DFT results

We ran MACE-MPA-0 (machine-learned potential) on Mg2SeTe (Cm, #8) (ordered, space group Cm) and found that its bulk modulus is 40 GPa.